DFT results

rocksalt LaP by r²SCAN+rVV10 → shear modulus of elasticity 49 GPa, E-modulus 121 GPa
PdSeO3 in P21/m by r²SCAN+rVV10 → shear modulus of elasticity 14 GPa, E-modulus 36 GPa
Co2Pd14S7 in Fmm2 by PBEsol → shear modulus of elasticity 49 GPa, E-modulus 133 GPa
Pd3Te2 in Ia-3d by r2SCAN → shear modulus of elasticity 25 GPa, E-modulus 69 GPa